Calculated properties

NbN on nitride planes Al·Al·Al·Al·Ga·Ga·Ga·Ga·Ga·Ga on GaN at +0% strain, In in channel plane 2
functional: PBE
remark: planes in order from the GaN
2DEG sheet density: 6.93 10¹²/cm²
average barrier height: 1.07 eV
buckling height of the least buckled nitride plane: 0.58 angstrom
depth of the electron gas: 3.95 angstrom
subband spacing: 0.781 eV

TiN-gated GaN with a 9-monolayer nitride barrier (layer sequence 7×Al, 2×Ga) and In in channel monolayer 2 at strain ε = −2.4%
functional: DFT (PBEsol)
remark: planes in order from the GaN
2DEG sheet density: 14.0 10¹²/cm²
average barrier height: 1.87 eV
buckling height of the least buckled nitride plane: 0.60 angstrom
depth of the electron gas: 3.64 angstrom
subband spacing: 1.05 eV

−0.7%-strained heterostructure on GaN with the barrier sequence (AlN)_13(GaN)_1, a top contact of NbC and In incorporated in channel plane 4
functional: PBE
remark: planes in order from the GaN
2DEG sheet density: 21.8 10¹²/cm²
average barrier height: 2.10 eV
buckling height of the least buckled nitride plane: 0.59 angstrom
depth of the electron gas: 7.97 angstrom
subband spacing: 1.05 eV

TiC/(AlN)_11/GaN structure at ε = +0% with In in atomic plane 3 of the channel
functional: LDA
remark: planes in order from the GaN
2DEG sheet density: 18.3 10¹²/cm²
average barrier height: 2.25 eV
buckling height of the least buckled nitride plane: 0.55 angstrom
depth of the electron gas: 5.49 angstrom
subband spacing: 0.961 eV